Computed values

Formula & Symmetry & Case & Method & Remark & Result \\
\hline
tetragonal CsBa₂F₅ & I4/mmm & - & r2SCAN+rVV10+SOC & - & E_f -3.74 eV atom⁻¹ \\
cubic perovskite CsMgCl3 & Pm-3m & - & BEEF-vdW & doubtful & reciprocal of the direction-averaged inverse hole effective mass 1.501 m0 \\
Be2Mg2Se3Te & R3m & +1% uniaxial strain along [1-100] & DD-RSH-CAM & - & calculated band gap Eg 2.61 eV \\
Bi2Se2IBr & Pm & - & r2SCAN+D3(BJ) & - & highest zone-center phonon frequency of the computed cell 180.0 1/cm; ΔE_mix vs. P21/m BiSeI and P21/m BiSeBr 0.351 meV/atom \\